DFT results

PBEsol run on CoNi5Zn6 (space group Cmmm), (010) surface, 17.4 Å film finished: work function = 4.62 eV